Simulation summary

- Au<sub>3</sub>Cd in Pm-3m, (001) single crystal, transport along [100], fully diffuse surface scattering (p = 0): r²SCAN + a Boltzmann size-effect model (remark: not checked against measurements; its bulk resistivity comes from a calculation that missed its lab check) thin-film resistivity at 295 K and 5 nm thickness 13.7 micro-ohm cm, thin-film resistivity at 295 K and 10 nm thickness 10.2 micro-ohm cm, thin-film resistivity at 295 K and 20 nm thickness 8.18 micro-ohm cm